Simulation summary

Zn at the Σ5(001) twist GB in fcc Ir, 1.35 solute atoms per nm² by DFT (PBEsol) (remark: the same calculation in r2SCAN missed its lab check) -> segregation energy at the most stable site, relative to the most stable site in bulk Ir (negative = bound) -0.35 eV